C54 TiGe2 in Fddd, (100) surface
functional: DFT-r2SCAN
surface energy: 1.31 J m-2

monoclinic Os2As2TeSe in P2_1
functional: r2SCAN+rVV10
formation energy: -0.29 eV atom⁻¹

monoclinic SrY3Si4 in P2_1/m
functional: DFT-r2SCAN
magnetic moment per atom: 0.00 μB/atom

delta-Pd2Al3 in P-3m1, (11-20) surface
functional: DFT-r2SCAN
work function φ: 4.77 eV

triclinic Hf15OsO32 in P1
functional: DFT-r2SCAN
compression modulus: 218 GPa

monoclinic Ac2BeO4 in P2_1/c
functional: DFT-HSE06
mean atomic volume: 13.7 Å³/atom

orthorhombic HfGeSe3 in Pnma
functional: r2SCAN+rVV10
computed VBM–CBM gap: 0.97 eV

La2ReO5 in I4/m
functional: r2SCAN+rVV10
theoretical density: 7.57 g cm⁻³
energy above the lowest-energy combination of other phases: -38 meV atom⁻¹
E_coh: 6.94 eV atom⁻¹

tetragonal Ta3Ru in P4/mmm
functional: DFT-r2SCAN
theoretical density: 15.91 g cm⁻³
energy above the lowest-energy combination of other phases: -28 meV atom⁻¹
E_coh: 7.85 eV atom⁻¹
DOS(E_F): 0.36 per eV per atom

orthorhombic K2Sn2O3 in Pmmn
functional: r2SCAN+rVV10
shear modulus: 23 GPa
elastic modulus: 54 GPa

tetragonal SrZrVGeO in P4/nmm
functional: DFT-r2SCAN
formation energy: -1.50 eV atom⁻¹

Mg2ZnBeTe4 in Cm
functional: r2SCAN+rVV10
theoretical density: 4.51 g cm⁻³
E_coh: 3.10 eV atom⁻¹

trigonal NaLaMg4Zn12N12 in P312
functional: r2SCANh
computed VBM–CBM gap: 1.49 eV

tetragonal Sr2Gd5Sb3Te4 in I4/mmm, (001) slab
functional: DFT-r2SCAN
surface energy: 0.31 J m-2

rhombohedral CsPb2BiSe2S2 in R-3m
functional: r2SCAN+rVV10
computed VBM–CBM gap: 1.11 eV

hexagonal Ni3Ga2Ge in P6_3/mmc, (10-11) slab, without spin polarization
functional: DFT-r2SCAN
surface energy: 1.66 J m-2